amorphous InGaZnO4, O atom (bonded to 3 In; 3.59 Å from the defect) at an O vacancy (charge +2; the missing O was bonded to 2 In, 1 Ga and 1 Zn; nearest metals In at 2.3 Å, In at 2.3 Å, Zn at 2.5 Å, Ga at 2.9 Å and Ga at 3.2 Å) | HSE06 on r2SCAN geometries (remark: such values missed their lab check; a learned potential made the glass) | C_Q (e²qQ/h) of ¹⁷O: 5.55 MHz